First-principles data

rock-salt TiC, under uniaxial strain of -2% in the [001] direction
functional: MACE-MPA-0 (machine-learned potential)
elastic strain energy: 7.769 meV/atom
uniaxial stress σ (positive in tension): -12.63 GPa

NaYBi$_{6}$ (space group P4/mmm), -3% biaxial strain parallel to (001)
functional: GGA-PBEsol
remark: doubtful
elastic strain energy: 8.843 meV/atom

Si$_{3}$Ge$_{5}$ (space group Cm), +0.5% biaxial strain parallel to (001)
functional: DFT-LDA
elastic strain energy: 0.569 meV/atom
direction-averaged in-plane stress σ$_{ip}$ (positive for tension): 0.865 GPa

K$_{4}$CuAlF$_{8}$ (space group C2/m), (001) in-plane biaxial strain of -3%, no out-of-plane cell relaxation
functional: GGA-PBEsol
remark: doubtful
elastic strain energy: 12.27 meV/atom